DFT results

tetragonal CrMg4STe4 [I-4] by DFT-HSE06 => calculated E_gap 1.48 eV
MoW3Rh8 [Cm], Imm2 order by DFT-PBEsol => calculated E_gap 0.00 eV
orthorhombic V2Ru2CN3 [Cmmm], fixed Ti2V2CN3 cell by PBEsol+DMFT => largest screened d-shell local moment in the paramagnetic phase 0.154 μB, largest instantaneous d-electron local moment 1.645 μB, m*/m_band 1.230
hexagonal Ti2WS4Se2 [P-6m2] by rev-vdW-DF2 => atomic volume 19.9 A^3/atom
monoclinic C3H9ISn [P2_1/m], pressurized to 3 GPa by DFT (LDA) (remark: doubtful: this method may have relaxed the cell to another structure than the given one) => calculated direct band gap 3.208 eV
rhombohedral TlAgNa2F6 [R3], under biaxial strain of -3% in the (11-20) plane by DFT-PBEsol => strain energy per atom 4.707 meV per atom, average of the two in-plane principal stresses (tension taken as positive) -1.512 GPa
Ta5Ni [P63/mmc] by DFT-r2SCAN => calculated E_gap 0.00 eV
monoclinic C7H3F2N [P2_1/m], pressurized to 4 GPa by rVV10 (remark: without LO-TO splitting) => highest phonon wavenumber at q = 0 (without LO–TO splitting) 3209 cm-1
rhombohedral RhYH6 [R-3m] by PET-OMat-S (machine-learned potential) => shear modulus (VRH average) 38.73 GPa, Young's modulus E in the Hill approximation 97.40 GPa, second-order elastic constant C11 137.4 GPa, second-order elastic constant C12 34.40 GPa, second-order elastic constant C13 36.39 GPa, second-order elastic constant C33 115.0 GPa
rhombohedral VBiO3 [R3c], fixed BiNiO3 cell by vdW-DF-C09 => density of states N(E) averaged over approximately EF ± 0.2 eV 0.603 states/eV per atom, spin polarization near the Fermi level 98.01 %, highest spin moment of any atom 1.724 μB
Ba4AsS3 [Pm-3m], +2.4% biaxial strain in the (111) plane by DFT-PBEsol => atomic volume 33.3 A^3/atom
monoclinic CdZnGe2P2As2 [C2], sheared by +4.5% between the [010] and [100] axes by DFT-PBEsol (remark: doubtful: the gap is so narrow that the bands may be inverted) => electron effective mass m* 0.04 m0